Fe₇Co intermetallic (Fmmm, No. 69), (110) surface, d_slab = 9.9 Å | r²SCAN (remark: doubtful) | work function 4.89 eV
TiAu intermetallic, thin film exposing the (100) face, roughly 14 Å in thickness, outermost Au sites occupied by Cu | PBEsol | work function 4.14 eV
Mg₂PdGa₃ intermetallic (P6₃/mmc, No. 194), (101̄0) surface, d_slab = 4.5 Å | r²SCAN (remark: doubtful) | work function 3.92 eV
TiNb₂Ru₃ intermetallic (P3̄m1, No. 164), (112̄0) surface, d_slab = 8.8 Å | r2SCAN+SOC | work function 4.47 eV
lithium tantalum nitride Li₂Ta₃N₅ (C2/m, No. 12), (100) surface, d_slab = 9.7 Å | HSE06 | work function 2.95 eV
magnesium titanium carbide MgTi₂C (R3̄m, No. 166), (112̄0) surface, d_slab = 7.7 Å | r²SCAN | work function 3.38 eV
hafnium niobium iridium oxide HfNb₂IrO₈ (Cmmm, No. 65), (100) surface, d_slab = 10.2 Å | vdW-DF2 | work function 5.61 eV
Sc₃GeS₂ (P3̄m1, No. 164), (112̄0) surface, d_slab = 7.4 Å | HSE12+SOC | work function 3.59 eV
Sc₄Te₄Se (C2/m, No. 12), (110) surface, d_slab = 7.5 Å | PBEsol | work function 3.89 eV
Ta₂CS₂, neutral missing C atom (v_C) in a sheet, 35-site supercell | PBEsol | work function 5.42 eV
YScRuAg intermetallic (P4mm, No. 99), (110) surface, d_slab = 7.0 Å | HSE06 | work function 3.60 eV
titanium nickel tin sulfide TiNiSnS₃ (P2₁/m, No. 11), free-standing 2D crystal, 1L nanosheet | r²SCAN | work function 4.05 eV
WIr₃ intermetallic (Pm3̄m, No. 221), (111) surface, d_slab = 8.9 Å | HSE06 | work function 5.49 eV
Sr₄Ca₃ intermetallic, thin film exposing the (110) face, ≈10-Å-thick layer, film plane {110} in the underlying cubic frame, outermost Ca exchanged for Y | vdW-DF-cx | work function 1.41 eV
barium tin germanide Ba₂SnGe (Amm2, No. 38), (010) surface, d_slab = 10.3 Å | MGGAC | work function 2.97 eV
MgGa₂ intermetallic (P6₃/mmc, No. 194), (0001) surface, d_slab = 13.6 Å | r2SCAN+SOC | work function 4.67 eV
TaMn intermetallic (Pm3̄m, No. 221), (110) surface, d_slab = 6.4 Å | r2SCAN+rVV10 | work function 4.81 eV
TiVSi4 (C2/m), (001) surface, 7.1 Å film | HSE06 | work function 4.46 eV
yttrium selenide Y₃Se₂ (R3̄m, No. 166), (112̄0) surface, d_slab = 5.8 Å | r²SCAN | work function 2.82 eV
vanadium niobium oxide VNbO₄ (Pbcn, No. 60), (010) surface, d_slab = 17.2 Å | r²SCAN (remark: doubtful: the cells may differ in a second way, such as a distortion that only some of them made, so their differences needn't come from the stated change) | work function 4.47 eV
titanium niobium silicide TiNbSi (P6̄2m, No. 189), (101̄0) surface, d_slab = 17.6 Å | HSE06 | work function 4.10 eV
TiZnGa intermetallic (P6̄m2, No. 187), (112̄0) surface, d_slab = 12.5 Å | r2SCAN+SOC | work function 4.68 eV
chromium titanium zirconium nitride CrTi₂ZrN₄ (R3m, No. 160), (112̄0) surface, d_slab = 6.1 Å | BLYP | work function 2.70 eV
Hf2Au3 (P4/nmm), (100) surface, 7.0 Å film | r²SCAN | work function 3.99 eV